Crystal & Symmetry & System & Theory & Remark & Result \\
\hline
orthorhombic Tl$_2$PdF$_3$I & Amm2, no. 38 & - & HSE06 hybrid DFT & - & atomic volume 24.2 Å^3/atom \\
HfFeSb & P63mc & - & DFT (PBEsol) & - & lattice constant a 4.285 angstrom; lattice parameter c 6.578 angstrom; ρ$_{calc}$ 11.31 g cm⁻³; mean nearest-neighbour distance 2.599 angstrom \\
tetragonal Sc$_2$MnAg & P4/mmm, no. 123 & - & TM & - & magnetic moment per atom 0.26 μ_B/atom \\
tetragonal InAl$_4$N$_2$P$_3$ & I$\bar{4}$m2, no. 119 & - & MACE-MPA-0 (machine-learned potential) & - & stiffness matrix element C44 49.80 GPa; ν$_H$ 0.344; Vickers hardness (empirical model) 5.698 GPa; longitudinal wave speed c$_L$ in a polycrystal 6.824 km/s; v$_t$ (polycrystal) 3.327 km/s; Debye temperature Θ$_D$ from the average sound velocity 435.0 K \\
hexagonal CoPtSi & P6$_3$/mmc, no. 194 & - & MACE-MPA-0 (machine-learned potential) & - & atomic volume 12.7 Å^3/atom \\
monoclinic Y$_5$Nb$_2$O$_{12}$ & C2/m, no. 12 & -2% biaxial strain in the (001) plane & DFT (PBEsol) & - & density of states within about 0.4 eV of the Fermi energy 0.069 states/eV per atom; strain energy per atom 10.62 meV/atom; mean in-plane normal stress in the tension-positive convention -6.369 GPa \\
monoclinic SrHOCl & C2/m, no. 12 & - & r2SCAN meta-GGA & - & formation energy from the elements -2.35 eV atom⁻¹ \\
rhombohedral GeRhF$_6$ & R$\bar{3}$, no. 148 & - & BEEF-vdW & - & theoretical VBM–CBM gap 0.00 eV \\
In3Ga2BSb6 & P3m1 & - & PET-OMat-S (machine-learned potential) & - & atomic volume 31.2 Å^3/atom \\
rhombohedral KMnBr$_6$ & R$\bar{3}$, no. 148 & - & r2SCAN meta-GGA & doubtful & density of states within about 0.2 eV of the Fermi energy 1.029 states/eV per atom; degree of spin polarisation around E$_F$ 1.38 % \\
monoclinic C$_4$H$_4$O$_2$ & P2$_1$, no. 4 & - & HSE06+D3 & - & average electron effective mass 1.77 m0 \\
L12 TaRh$_3$ & - & - & DFT (PBEsol) & - & stiffness matrix element C44 210.3 GPa; ν$_H$ 0.258; longitudinal wave speed c$_L$ in a polycrystal 6.039 km/s; v$_t$ (polycrystal) 3.448 km/s; Debye temperature Θ$_D$ from the average sound velocity 470.9 K \\
orthorhombic IF$_5$ (iodine pentafluoride) & Cmc2$_1$, no. 36 & +1% biaxial strain in the (001) plane & DD-r2SCANH & - & theoretical smallest valence-to-conduction band gap at the same k-point 9.667 eV \\
hexagonal WNb$_2$S$_6$ & P$\bar{6}$m2, no. 187 & at 2 GPa & rev-vdW-DF2 & - & density of states within about 0.2 eV of the Fermi energy 0.569 states/eV per atom \\
Hf2ZrNbS8 & P3m1 & -0.8% uniaxial strain along [1-100] & r2SCAN+D3(BJ) & - & average Poisson strain 0.149 % \\
IrIn6O12 & R-3 & +0.5% uniaxial strain along [0001] & r2SCAN meta-GGA & - & atomic volume 12.4 Å^3/atom \\
Sr2AgSb & Fm-3m & - & HSE06 hybrid DFT & - & theoretical VBM–CBM gap 0.28 eV \\
tetragonal Fe$_6$InSb & P4/mmm, no. 123 & +2.4% biaxial strain in the (001) plane & r2SCAN meta-GGA & - & magnetic moment per atom 2.03 μ_B/atom \\
tetragonal Zr$_2$Fe$_2$In & P4/mbm, no. 127 & - & PBEsol+DMFT & - & maximum dynamically screened moment of a d shell in the paramagnetic state 0.875 μ_B; instantaneous d-shell moment (maximum over sites) 1.927 μ_B; quasiparticle mass enhancement 2.019 \\
tetragonal Zr$_5$Mo$_2$ & I4/mmm, no. 139 & - & optB88-vdW & - & density of states within about 0.2 eV of the Fermi energy 1.188 states/eV per atom \\
monoclinic Ca$_2$SiSe$_4$ & P2$_1$/m, no. 11 & - & r2SCAN meta-GGA & - & atomic volume 25.7 Å^3/atom \\
monoclinic ScInGaAlAs$_4$ & Pm, no. 6 & at 1 GPa & PBE0 & - & theoretical VBM–CBM gap 2.10 eV \\
orthorhombic Cu$_4$CdHgI$_8$ & Amm2, no. 38 & - & DFT-LDA & - & average electron effective mass 0.21 m0 \\
trigonal NaLi$_2$YP$_2$ & P$\bar{3}$m1, no. 164 & - & HSE06 hybrid DFT & - & atomic volume 17.5 Å^3/atom \\
hexagonal SrNiCuSi & P6$_3$mc, no. 186 & +1.6% uniaxial strain along [11-20] & r2SCAN meta-GGA & - & density of states within about 0.2 eV of the Fermi energy 0.417 states/eV per atom; strain energy per atom 1.951 meV/atom; uniaxial stress (tension positive) 2.303 GPa \\
Sn2InTe4 & P2/m & - & r2SCAN meta-GGA & - & ρ$_{calc}$ 6.193 g cm⁻³; mean nearest-neighbour distance 3.038 angstrom; lattice constant a 7.356 angstrom; lattice constant b 4.263 angstrom; lattice parameter c 7.379 angstrom; conventional unit cell angle β 91.77 ° \\
rhombohedral Nb$_7$Co$_6$ & R$\bar{3}$m, no. 166 & - & GAM & - & atomic volume 14.3 Å^3/atom \\
monoclinic CoRu$_5$Sn$_6$ & C2/m, no. 12 & +1.2% biaxial strain in the (001) plane & HSE06 hybrid DFT & doubtful: the cell isn't fully relaxed & theoretical VBM–CBM gap 0.00 eV \\
tetragonal Li$_2$MnSiSe$_4$ & I$\bar{4}$2m, no. 121 & - & DFT (PBEsol) & - & theoretical VBM–CBM gap 0.96 eV \\
tetragonal Mo$_5$C$_3$ & I4/mcm, no. 140 & at 4 GPa & r2SCAN meta-GGA & - & lattice constant a 8.500 angstrom; lattice parameter c 5.045 angstrom; ρ$_{calc}$ 9.399 g cm⁻³; mean nearest-neighbour distance 2.281 angstrom; ⟨d$_{NN}$⟩ (C site, 10-fold coordination) 2.453 angstrom \\
rhombohedral Zr$_3$Ta$_4$C$_7$ & R3m, no. 160 & - & r2SCAN meta-GGA & - & formation energy from the elements -0.90 eV atom⁻¹ \\
orthorhombic Rb$_2$SiAsP & Ima2, no. 46 & - & r2SCAN meta-GGA & - & average electron effective mass 0.67 m0 \\